Q: What does HSE06+D3 give for Al₅As₃S₃ [Pmm2]?
A: The calculated band gap is 2.15 eV.

Task: estimate the r2SCAN+rVV10 result for beta-Zn2V2O7 [C2/m].
Answer: depth of the self-trapped hole's level 1.55 eV and hole self-trapping energy 0.27 eV

Q: What does r2SCAN meta-GGA give for Ba₃SrTa₂O₉ [P6₃/mmc]?
A: The net magnetic moment is 0.00 μB per atom.

Task: estimate the r2SCAN meta-GGA result for the (111) SrLaCl₅ surface [C2/c].
Answer: surface energy 0.26 J/m²

Q: What does r2SCAN meta-GGA give for neutral V_Mg in Mg₃TeSe₂ [Cc] (Mg-rich)?
A: The formation energy is 4.57 eV.

Task: estimate the r2SCAN+rVV10 result for the (103) BaY₂O₂ surface [I4/mmm].
Answer: work function 2.77 eV

Task: estimate the DFT (PBEsol) result for LaCo₄B [P6/mmm].
Answer: net magnetic moment 0.54 μB per atom
When it is measured, the saturation moment per atom is 0.533 μB (CeCo4B type).

Task: estimate the r2SCAN+rVV10 result for Hf₃Zn₂Ga₁₀Al [C2].
Answer: volume 16.6 Å³ per atom

Q: What does the study of doping limits (r2SCAN, against HSE06's band edges) give for skutterudite Co₂Ge₃S₃ [R3̄]?
A: The n-type doping limit below the conduction-band bottom is 0.186 eV and the p-type doping limit above the valence-band top is -0.96 eV.

Q: What does r2SCAN meta-GGA give for the (112) NbPdGe surface [Pnma]?
A: The surface energy is 1.70 J/m².

Q: What does r2SCAN meta-GGA give for Ga₂SbP [I4̄2d]?
A: The bulk modulus is 68 GPa.

Q: What does derived from HSE06, and from the study of doping limits (r2SCAN, against HSE06's band edges) give for Cu₂Al₂Te₃Se [C2]?
A: The span between the two doping limits is 1.13 eV.